DFT results

| crystal | case | method | remark | energy of the proposed path's top above the separately adsorbed products [eV] |
|---|---|---|---|---|
| dissociation of adsorbed H2 into 2 adsorbed H on Rh(111) precovered with 2.5 MeCp per nm² | surface cell area 1.57 nm² | optB88-vdW//rev-vdW-DF2 | the same calculation in rev-vdW-DF2 missed its lab check on clean surfaces' barriers; no saddle, as the path falls straight to the products | 0.78 |
| H2 dissociation (H2* → 2 H*) on Ru(0001) with 5.9 preadsorbed C2H5 per nm² | surface cell area 1.02 nm² | RPBE//rev-vdW-DF2 | no saddle, as the path falls straight to the products | 1.12 |
| the reaction SiH2I2* → SiH2I* + I* on Si-terminated CoSi2(111) precovered with 6.3 CH2CHCH2 per nm² | 1.12 nm² cell | r2SCAN+rVV10//rev-vdW-DF2 | the same calculation in rev-vdW-DF2 missed its lab check on clean surfaces' barriers; the surface itself rearranges; the layer rearranges into a higher form than its reference, and a lower one may exist; the search may have missed a lower arrangement of the layer; a lower path may have been missed; no saddle, and the path may rise further | 0.65 |
| Si2H6(ads) → 2 SiH3(ads) on Mo(321) with 5.4 preadsorbed Si atoms per nm² | surface cell area 1.11 nm² | optB88-vdW//rev-vdW-DF2 | the same calculation in rev-vdW-DF2 missed its lab check on clean surfaces' barriers; an adsorbed state may be short-lived; the barrier may be far too high, as the top wasn't joined to the reactant; no saddle, as the path falls straight to the products; further bonds break past the saddle | 1.74 |